With r²SCAN+D4+SOC, we obtain for orthorhombic MgN₆ (space group #70) (remark: doubtful: it relaxed to a cell whose proportions differ from the given one's by over 8%) a mean atomic volume of 15.8 Å^3/atom.
With SevenNet-l3i5 (machine-learned potential), we obtain for trigonal Eu₂O₂Se (space group #164) (uniaxially strained by -2% along [112̄0]) an energy difference ΔE with respect to the unstrained lattice of 1.748 meV/atom and an applied uniaxial stress (σ > 0 for tension) of -1.426 GPa.
Calculations on In4PAs3 (space group I-42m) with PET-OMAD-S (machine-learned potential) yield a C44 of 36.34 GPa, a Poisson's ratio from the Hill-averaged bulk and shear moduli of 0.291, a Vickers hardness (empirical model) of 4.061 GPa, an isotropic aggregate VP of 4.114 km/s, a S-wave velocity of the polycrystalline material of 2.233 km/s and a Debye temperature (elastic) of 245.7 K.
Calculations on hexagonal NiCu (space group #187) (fixed PdCu cell) with DFT (PBEsol) yield a near-Fermi-level density of states (DOS, window half-width ≈ 0.2 eV) of 1.310 states/eV per atom, a Fermi velocity averaged over the Fermi surface of 2.355 10⁵ m/s, a spin polarization near the Fermi level of -51.30 %, a maximum site-projected spin moment of 0.304 μB, an orientationally averaged unscreened plasma frequency of 4.733 eV and an ωp (basal plane) of 5.043 eV.